DFT results

Within B2GP-PLYP-D3(BJ)//ωB97X-D3(BJ), the gas-phase dissociative electron attachment e⁻ + LaCl2(NEtMe) → LaCl2 + NEtMe⁻ (remark: not checked against measurements) is found to have a thermochemical threshold E$_{th}$(0 K) of 3.23 eV.

Within HSE06 on r2SCAN geometries, an O atom (bonded to 1 Ga and 2 Zn; 2.74 Å from the defect) at an O vacancy (charge +2; the missing O was bonded to 1 In, 1 Ga and 1 Zn; nearest metals Zn at 2.0 Å, In at 2.3 Å, Ga at 2.9 Å, Zn at 3.2 Å and Ga at 3.3 Å) in low-density a-InGaZnO$_{4}$ model with ρ = 4.75 g·cm⁻³ (remark: such values missed their lab check; a learned potential made the glass) is found to have a ¹⁷O quadrupolar coupling constant C_Q of 5.55 MHz.

the reaction Mo(NH)(OH)Cl2* → Mo(OH)Cl2* + NH* on Mo/N-terminated β-Mo2N(001) was studied in optB88-vdW//rev-vdW-DF2 (remark: the same calculation in rev-vdW-DF2 missed its lab check; the program warned about an electronic state), where its activation barrier relative to the adsorbed reactant equals 1.33 eV.

Within PBE0-D3(BJ)//ωB97X-D3(BJ), the product complex of the gas-phase reaction Si(OCH3)3(CH2CH2CH3) + Si(OH)2(OSiH3)2 → Si(OCH3)2(CH2CH2CH3)(OSi(OH)(OSiH3)2) + CH3OH (singlet; second reactant: a molecular model of a geminal silanol; surface modeled: silica) (remark: not checked against measurements) is found to have a H(298 K) − ΣH(free reactants, 298 K) of -76.5 kJ/mol.